Simulation summary

orthorhombic ordered Sn0.5Ge0.5Se0.25Te0.75 in Cmmm, #65
functional: PET-OMAD-S (machine-learned potential)
lowest zone-center optical phonon frequency (negative if imaginary): -90.73 cm-1